| Compound | Space group | Case | Method | Remark | Result |
|---|---|---|---|---|---|
| Ag4Ti3 | I4/mmm | Ag_Ti⁰ defect (next to 6 Ag and 8 Ti), 35-atom host supercell | OFR2 | - | average DOS within approximately ±0.4 eV of the Fermi level 0.696 states/eV per atom; spin polarisation in the vicinity of the Fermi level 7.86 %; total magnetic moment per cell 5.109 μB; largest atomic spin magnetic moment 0.660 μB |
| Sc4SiAsS2 | P2/m | Sn_As defect, site fraction 1/4 | DFT-r2SCAN | doubtful: the average over energy may be far from the value at the Fermi level itself, and can even change the other way | average DOS within approximately ±0.4 eV of the Fermi level 0.255 states/eV per atom |